First-principles data

Mo2NaO4 (space group P-1, #2) | r2SCAN meta-GGA | calculated E_gap: 0.55 eV
Rh6WVB2 (space group Fm-3m, #225) | r2SCAN meta-GGA | calculated E_gap: 0.00 eV